Simulation summary

1. perovskite-phase CaTiO3, (001) film at -1% biaxial strain, space group Pm, pseudocubic axes a ≤ b, single domain at 0 K and fixed strain: r2SCAN+rVV10 with PBEsol's Born charges and ε∞ (remark: this method missed its lab check; functionals disagree over twofold along one direction; functionals disagree on whether it's polar; the cell is polar, so this may be a frozen ferroelectric's response; r2SCAN+rVV10 overestimates undoped CaTiO3's permittivity) smallest principal component of the static permittivity tensor 123, middle eigenvalue of the static dielectric tensor 124, static relative permittivity εr (maximum principal value) 276
2. silicon-alloyed rutile TiO2 containing 1 Si in place of Ti per 8 formula units, (110) film clamped to the lattice of SnO2, space group P1, the ideal rutile cell's axes a ≤ b, single domain at 0 K and fixed strain: r2SCAN+rVV10 with PBEsol's Born charges and ε∞ (remark: this method missed its lab check; for one orientation of the dopants; the cell is polar, so this may be a frozen ferroelectric's response; undoped rutile TiO2 comes out much too soft) smallest principal component of the static permittivity tensor 32.3, middle eigenvalue of the static dielectric tensor 45.2, static relative permittivity εr (maximum principal value) 52.1
3. silicon-alloyed rutile TiO2 containing 1 Si in place of Ti per 8 formula units, (110) film at +2% biaxial strain, space group P1, the ideal rutile cell's axes a ≤ b, single domain at 0 K and fixed strain: LDA (remark: the same calculation in r2SCAN+rVV10 missed its lab check; a very soft mode makes the permittivity uncertain normal to the film; functionals disagree on how polar it is; for one orientation of the dopants; the cell is polar, so this may be a frozen ferroelectric's response; undoped rutile TiO2 comes out much too soft) smallest principal component of the static permittivity tensor 137, middle eigenvalue of the static dielectric tensor 218, static relative permittivity εr (maximum principal value) 303
4. C-substituted anatase TiO2 (1 C on Ti sites per 8 formula units), stress-free, space group P1, the ideal anatase cell's axes a ≤ b, single domain at 0 K and fixed strain: r2SCAN+rVV10 with PBEsol's Born charges and ε∞ (remark: this method missed its lab check; the cell is polar, so this may be a frozen ferroelectric's response) smallest principal component of the static permittivity tensor 20.9, middle eigenvalue of the static dielectric tensor 35.0, static relative permittivity εr (maximum principal value) 41.4
5. rutile TiO2 with 1 Dy for Ti and 1 interstitial H in 8 formula units, lowest arrangement found, stress-free, space group P1, the ideal rutile cell's axes a ≤ b, single domain at 0 K and fixed strain: r2SCAN+rVV10 with PBEsol's Born charges and ε∞ (remark: this method missed its lab check; the cell is polar, so this may be a frozen ferroelectric's response; undoped rutile TiO2 comes out much too soft) smallest principal component of the static permittivity tensor 29.4, middle eigenvalue of the static dielectric tensor 69.6, static relative permittivity εr (maximum principal value) 102
6. superlattice of alternating (001) layers of perovskite SrTiO3 and SrZrO3, 1 and 1 cation planes in turn, stress-free, space group Pc, pseudocubic axes a ≤ b, single domain at 0 K and fixed strain: LDA (remark: the same calculation in r2SCAN+rVV10 missed its lab check; the cell is polar, so this may be a frozen ferroelectric's response; its symmetry isn't settled; omits the quantum motion that keeps real SrTiO3 non-polar) smallest principal component of the static permittivity tensor 41.5, middle eigenvalue of the static dielectric tensor 60.6, lower bound on the highest principal static permittivity 55
7. perovskite-phase BaSnO3, film orientation: (111), biaxial strain: +2%, SG: R-3m, axes: pseudocubic a ≤ b ≤ c, T: 0 K, single domain, constant strain: r2SCAN+rVV10 with PBEsol's Born charges and ε∞ (remark: not checked against measurements; functionals give different space groups) smallest principal component of the static permittivity tensor 18.7, middle eigenvalue of the static dielectric tensor 21.3, static relative permittivity εr (maximum principal value) 21.7
8. Be-substituted rocksalt MgO (6 Be_Mg per 16-f.u. cell), single SQS realization, relaxed to zero stress then held at constant strain, P1 symmetry, a ≤ b ≤ c in the pseudocubic frame, monodomain state at 0 K: LDA (remark: the same calculation in r2SCAN+rVV10 missed its lab check; the rock-salt cell is probably only metastable; the rock-salt cell is far from its ideal form; r2SCAN+rVV10 misses the rise in permittivity seen in real (Be,Mg)O films) smallest principal component of the static permittivity tensor 9.04, middle eigenvalue of the static dielectric tensor 9.85, static relative permittivity εr (maximum principal value) 14.2
9. perovskite-phase NdGaO3, stress-free Pnma structure, pseudocubic axes a ≤ b ≤ c, single domain, 0 K, constant strain: PBEsol smallest principal component of the static permittivity tensor 20.0, middle eigenvalue of the static dielectric tensor 20.4, static relative permittivity εr (maximum principal value) 21.4
10. Be-substituted rocksalt MgO (4 Be_Mg per 16-f.u. cell), one quasi-random cell, (111) film clamped to the lattice of TiN, space group P1, pseudocubic axes a ≤ b ≤ c, single domain at 0 K and fixed strain: PBEsol (remark: the same calculation in r2SCAN+rVV10 missed its lab check; for one orientation of the dopants; r2SCAN+rVV10 misses the rise in permittivity seen in real (Be,Mg)O films) smallest principal component of the static permittivity tensor 9.35, middle eigenvalue of the static dielectric tensor 9.79, static relative permittivity εr (maximum principal value) 12.0
11. perovskite-phase BaZrO3, epitaxial (001) film at 0% misfit strain, C2/m symmetry, apc ≤ bpc, single-domain state at 0 K, strain held fixed: LDA (remark: not checked against measurements; its symmetry isn't settled) smallest principal component of the static permittivity tensor 45.1, middle eigenvalue of the static dielectric tensor 52.5, static relative permittivity εr (maximum principal value) 53.0
12. anatase TiO2 with 5 Zr for Ti in 8 formula units, one quasi-random cell, stress-free, space group P2, the ideal anatase cell's axes a ≤ b, single domain at 0 K and fixed strain: LDA (remark: the same calculation in r2SCAN+rVV10 missed its lab check) smallest principal component of the static permittivity tensor 17.8, middle eigenvalue of the static dielectric tensor 25.0, static relative permittivity εr (maximum principal value) 25.8